low-density amorphous InGaZnO4 (5.53 g/cm³), O atom (bonded to 1 In, 1 Ga and 1 Zn; 3.49 Å from the defect) at an O vacancy (charge 0; the missing O was bonded to 2 In and 1 Ga; nearest metals In at 1.9 Å, In at 2.0 Å, Ga at 2.9 Å, Zn at 3.9 Å and Zn at 4.0 Å) | r2SCAN (remark: not checked against measurements; a learned potential made the glass; with the core hole its sign may differ) | initial-state O 1s core-level binding energy shift relative to the O average in the defect-free film 0.34 eV | initial-state ΔBE(O 1s) vs. the same atom without the defect 0.04 eV